With DFT (PBE), we obtain for a neutral Nb-on-Sr antisite (site 1 of 2) in Sr3Nb2TiO9 (space group P-3m1) (30-atom cell) a density of states within about 0.4 eV of the Fermi level of 0.308 states/eV per atom.